Simulation summary

H2 adsorbed on O-bound bis(tert-butylimido)(dimethylamido)molybdenum fragment from the reaction of Mo(NtBu)2(NMe2)2 with surface O-H (byproduct HNMe2) on amorphous Ta<sub>2</sub>O<sub>5</sub> having 4.7 OH per nm² (1.27 nm² of surface per supercell) was studied in transition-state theory on HSE06-D3(BJ)//r2SCAN+rVV10 (remark: not checked against measurements; one patch of a glass that a learned potential made; the reference surface relaxed to a lower form; the slab has a lower form), where its base-10 logarithm of the rate constant for desorption of the intact molecule in s⁻¹ at 150 °C equals 12.9, its base-10 logarithm of the rate constant for desorption of the intact molecule in s⁻¹ at 250 °C equals 12.9, its base-10 logarithm of the rate constant for desorption of the intact molecule in s⁻¹ at 350 °C equals 12.9 and its base-10 logarithm of the rate constant for desorption of the intact molecule in s⁻¹ at 450 °C equals 12.8.
Within r2SCAN+rVV10, the reaction Ru(EtCp)2 → C14H17Ru* + H* (by C-H scission, with the H going to the surface's O; Ru(EtCp)2 = bis(ethylcyclopentadienyl)ruthenium) on Mo(110) with a (2×1) overlayer of 0.5 ML O in threefold hollow sites (1.12 nm² of surface per supercell) (remark: this method missed its lab check on barriers; crowded by its periodic images) is found to have a barrier height measured from the adsorbed state of 0.60 eV and a transition-state energy referenced to the reactants at infinite separation of -0.54 eV.